Sr2PdO3 [#71], +2% strain along [001], no Poisson relaxation by PET-OMat-S+D3(BJ) (machine-learned potential) (remark: without LO-TO splitting) → highest phonon wavenumber at q = 0 (without LO–TO splitting) 622 1/cm
AuZn3 [#221] by PW91 → DOS within ~0.2 eV of E_F 0.252 states/eV per atom
Ba2LaNbO6 [#12], uniaxial strain ε = +3% along [001] by DFT-PBE → a-axis length 10.66 angstrom, cell parameter along the b axis 6.058 angstrom, c lattice constant 6.389 angstrom, theoretical density 5.998 g/cm^3, average nearest-neighbour interatomic distance 2.210 angstrom, minimum first-shell distance around Ba 2.771 angstrom
ScInAl2N4 [I-4] by MACE-MPA-0 (machine-learned potential) → lowest optical-branch frequency at the BZ center (negative for an imaginary mode) 172.6 1/cm